{"formula": "Po", "sg": "P3221", "xc": "DFT-PBEsol", "calculated bandgap energy [eV]": 0.00, "experiment": "Po (Pm-3m): band gap 0 eV (metallic, no gap)"}
{"formula": "rhombohedral zirconium(IV) telluride (ZrTe2)", "sg": "R-3m", "xc": "r²SCAN+D3(BJ)", "bulk elastic modulus [GPa]": 25}
{"formula": "orthorhombic Ga2In2B2AsSb5", "sg": "Pmm2", "case": "at 4.5 gigapascals", "xc": "DFT-HSE06", "calculated bandgap energy [eV]": 0.51}
{"formula": "rhombohedral Sb2Se2Te", "sg": "R3m", "case": "+3.6% shear, axes [11-20] and [0001]", "xc": "HSE06+D3", "calculated bandgap energy [eV]": 0.64}